Computed values

crystal	symmetry	theory	remark	excess enthalpy over a mechanical mixture of Pm ScAl3N4 and Pm ScB3N4 [meV atom⁻¹]
ScAl2BN4	Pm, no. 6	DFT (LDA)	doubtful: the cell and its end members may not have kept one structure	151.8